Simulation summary

Al2CuAgS4 (I-4) by GGA-PBEsol → second-order elastic constant C13 71.41 GPa, second-order elastic constant C33 107.2 GPa, second-order elastic constant C44 36.49 GPa, Poisson's ratio νH in the Hill approximation 0.348, longitudinal sound speed in the polycrystalline material 5.623 km s⁻¹, isotropic aggregate VS 2.715 km s⁻¹
BiIn2GaO6 (R3) by GGA-PBE → second-order elastic constant C13 79.82 GPa, second-order elastic constant C33 170.9 GPa, second-order elastic constant C44 47.34 GPa, Poisson's ratio νH in the Hill approximation 0.330, longitudinal sound speed in the polycrystalline material 5.089 km s⁻¹, isotropic aggregate VS 2.565 km s⁻¹
MoRuN2 (R-3m) by GGA-PBE → second-order elastic constant C13 241.0 GPa, second-order elastic constant C33 417.1 GPa, second-order elastic constant C44 102.0 GPa, Poisson's ratio νH in the Hill approximation 0.390, longitudinal sound speed in the polycrystalline material 6.718 km s⁻¹, isotropic aggregate VS 2.850 km s⁻¹
L10 PdPt (P4/mmm) by r²SCAN → second-order elastic constant C13 202.6 GPa, second-order elastic constant C33 281.8 GPa, second-order elastic constant C44 71.25 GPa, Poisson's ratio νH in the Hill approximation 0.384, longitudinal sound speed in the polycrystalline material 4.322 km s⁻¹, isotropic aggregate VS 1.879 km s⁻¹